In3GaAl2P3Sb2As (R3) by DFT-r2SCAN → alloy formation enthalpy from the R3 parent compounds In4Al2P3Sb2As and Ga4Al2P3Sb2As 42.55 meV/atom